Crystal & Space group & Functional & CIELAB lightness L* & a* (CIELAB colour) & CIE b* & CIELAB chroma C* \\
\hline
Y6InS4 & Cmcm & r²SCAN & 76 & 0.00 & 16 & 16 \\
Sr$_{5}$Rh$_{2}$Bi & I4/mcm & r²SCAN & 69 & 2 & -3 & 4 \\
Ra$_{2}$SrRuO$_{6}$ & Fm$\bar{3}$m & r²SCAN & 54 & 0.00 & -4 & 4 \\
TiGa$_{6}$ & P6$_{3}$/mmc & r²SCAN & 83 & -2 & 2 & 3 \\
La$_{2}$Mg$_{3}$Zn$_{3}$Ge$_{3}$ & P$\bar{6}$2m & r²SCAN & 81 & -2 & 4 & 5 \\
LaMg$_{7}$Al$_{5}$ & Imm2 & r²SCAN & 90 & 0.00 & 1 & 1 \\
SrCa$_{4}$Pd & Immm & r²SCAN & 86 & -1 & 12 & 12 \\
Ca$_{2}$Au$_{7}$Zn$_{2}$ & C2/m & r²SCAN & 88 & -4 & 11 & 12 \\
Hf$_{3}$Mo$_{2}$Ga$_{3}$ & P6$_{3}$/mcm & r²SCAN & 78 & 1 & 1 & 2 \\
SbTeSe4 & P2/m & r²SCAN+rVV10 & 76 & -3 & -1 & 3 \\
ScWFe$_{4}$ & F$\bar{4}$3m & r²SCAN & 83 & 0.00 & 4 & 4 \\
L12 LiAu$_{3}$ & - & r²SCAN & 87 & 8 & 24 & 25 \\
FeH$_{3}$ & Pm$\bar{3}$m & r²SCAN & 71 & 7 & 5 & 9 \\
Au2InGe & R-3m & r²SCAN & 92 & -1 & 0.00 & 1 \\
BaNi$_{2}$Ga & R$\bar{3}$m & r²SCAN & 75 & 0.00 & -2 & 2 \\
Ba$_{2}$Pd$_{3}$Cu & R$\bar{3}$m & r²SCAN & 74 & 2 & 1 & 2 \\
YRh$_{2}$B$_{2}$ & I4/mmm & r²SCAN & 73 & 1 & 3 & 3 \\
Zr3TaC4 & Pm-3m & r²SCAN & 69 & -2 & -1 & 3 \\
Sn$_{3}$AsP$_{2}$ & I4/mmm & r²SCAN & 87 & -3 & -1 & 3 \\
MgRhPt2 & P4/mmm & r²SCAN & 88 & 0.00 & 5 & 5 \\
Nb$_{5}$Rh$_{4}$Ir & P4/mmm & r²SCAN & 83 & -2 & 0.00 & 2 \\
CaCu$_{5}$ & R32 & r²SCAN & 76 & 5 & 0.00 & 5 \\
Ba$_{2}$Ag$_{4}$GaSn$_{3}$ & P$\bar{4}$m2 & r²SCAN & 76 & 7 & 14 & 16 \\
Pd$_{2}$Se & C2/c & r²SCAN & 83 & 0.00 & 3 & 3 \\